With PBEsol on HSE06 geometries, we obtain for a substitutional Ta impurity at the Al site in α-Al2O3 (charge state -1, total spin 3/2, approximate point group C3) a total net spin on aluminum atoms of 0.18 electrons, a total net spin on oxygen atoms of 0.89 electrons and a total net spin on tantalum atoms of 1.94 electrons. Calculations on B on Al's site next to a vacancy of N in wurtzite AlN (space group P63mc) (charge 0, spin 1/2, about Cs symmetry) with r2SCAN on HSE06 geometries yield a total net spin on aluminum atoms of 0.25 electrons, a total net spin on boron atoms of 0.53 electrons and a total net spin on nitrogen atoms of 0.21 electrons.